DFT results

Compound  Space group  Case  Method  Remark  Binding energy to the dislocation (positive = attractive) at a Fermi level 0.07 eV above the VBM [eV]  Binding energy to the dislocation (positive = attractive) at a Fermi level 0.59 eV above the VBM [eV]
cubic Si (silicon)  Fd-3m, no. 227  H_i at the 90° Shockley partial, Burgers vector 1/6⟨112⟩, line along ⟨110⟩, glide plane (111), core structure: glide set, with the double-period reconstruction, one defect per 15.4 Å of line  r2SCAN  this method missed its lab check  0.44  0.61